With r2SCAN+rVV10, we obtain for the reaction N-H* + MoO2(acac)2 → N-MoO2(acac)* + Hacac (MoO2(acac)2 = bis(acetylacetonato)dioxomolybdenum) at a full inhibitor layer of acetic acid (bound by AcOH + NH2* → C2H3O2* + NH3; 4.3 per nm²) on amorphous Si<sub>3</sub>N<sub>4</sub> surface with 4.3 NH<sub>2</sub> nm⁻² and 4.3 NH nm⁻² (supercell area of 1.16 nm²) (remark: an unconfirmed saddle; one patch of a glass that a learned potential made; the slab has a lower form) a Bader charge of the reacting N atom at the transition state of -2.04 e, a Bader charge of the reacting H atom at the transition state of 0.59 e, a Bader charge of the reacting Mo atom at the transition state of 2.68 e and a Bader charge of the reacting O atom at the transition state of -1.22 e.
Calculations on the reaction [C6H4N3]* + Mo(CO)6 → [C6H4N3]Mo(CO)5* + CO at a full inhibitor layer of benzotriazole (bound by benzotriazole + OH* → C6H4N3* + H2O; 3.6 per nm²), less one molecule per cell, on amorphous Al2O3 with 7.2 OH per nm² (1.11 nm² cell) with r2SCAN+rVV10 (remark: an unconfirmed saddle; one patch of a glass that a learned potential made; the slab has a lower form) yield a Bader charge of the reacting N atom at the transition state of -0.67 e, a Bader charge of the reacting Mo atom at the transition state of 1.46 e and a Bader charge of the reacting C atom at the transition state of 1.12 e.
Calculations on the reaction PH2(tBu) → C4H10P* + H* (by P-H scission, with the H going to the surface's N or O, opening one of the surface's Si-N bonds; PH2(tBu) = (tert-butyl)phosphine) on amorphous Si<sub>2</sub>N<sub>2</sub>O slab bearing NH<sub>2</sub> (1.7 nm⁻²), OH (3.4 nm⁻²) and NH (3.4 nm⁻²) (supercell area of 1.18 nm²) with r2SCAN+rVV10 (remark: one patch of a glass that a learned potential made; the slab has a lower form) yield a Bader charge of the reacting N atom at the transition state of -2.23 e, a Bader charge of the reacting Si atom at the transition state of 3.11 e, a Bader charge of the reacting P atom at the transition state of 0.83 e and a Bader charge of the reacting H atom at the transition state of 0.02 e.